| formula | space group | theory | result |
|---|---|---|---|
| NiAuO2 | P63/mmc | r²SCAN+U | imaginary part of the dielectric constant due to interband transitions at 0.5 eV 19; imaginary part of the dielectric constant due to interband transitions at 0.75 eV 9.3; imaginary part of the dielectric constant due to interband transitions at 1 eV 6.1; imaginary part of the dielectric constant due to interband transitions at 1.25 eV 2.5; imaginary part of the dielectric constant due to interband transitions at 1.5 eV 2.7; imaginary part of the dielectric constant due to interband transitions at 2 eV 3.2 |
| NiRu2Pt2 | I4/mmm | r²SCAN | imaginary part of the dielectric constant due to interband transitions at 3 eV 18; imaginary part of the dielectric constant due to interband transitions at 5 eV 5.7 |